First-principles data

tetragonal Li₂MgSiSe₄ (space group No. 82) | HSE06 | lowest q = 0 optical phonon frequency ν_opt (minus sign if imaginary): 71.41 cm⁻¹
tetragonal ordered CdS₀.₂Te₀.₈ (space group No. 119) | r2SCAN | lowest q = 0 optical phonon frequency ν_opt (minus sign if imaginary): 29.84 cm⁻¹ | isotropic average of the lattice thermal conductivity tensor at room temperature: 3.845 W m-1 K-1 | lattice contribution to the thermal conductivity normal to the c axis at room temperature: 4.207 W m-1 K-1 | κ_l,avg (300 K, no isotope scattering): 3.895 W m-1 K-1
Sc3InYN5 (space group R3m) | PBEsol | lowest q = 0 optical phonon frequency ν_opt (minus sign if imaginary): 89.76 cm⁻¹
CsCl-type RhIn (space group Pm-3m), +1.6% biaxial strain in the (110) plane | PBEsol | lowest q = 0 optical phonon frequency ν_opt (minus sign if imaginary): 154.4 cm⁻¹